Computed values

- MgSn3O4 (P4mm): DFT (LDA) harmonic average of the effective mass of holes over crystal directions 0.914 m0
- Li2TaSbO6 (R3): DFT-PBE (remark: doubtful) harmonic average of the effective mass of holes over crystal directions 2.277 m0
- Na3Cl2Br (Immm): DFT-PBE (remark: doubtful) harmonic average of the effective mass of holes over crystal directions 1.367 m0
- monoclinic WO3 (P21/c): mBJ (remark: doubtful) harmonic average of the effective mass of holes over crystal directions 1.903 m0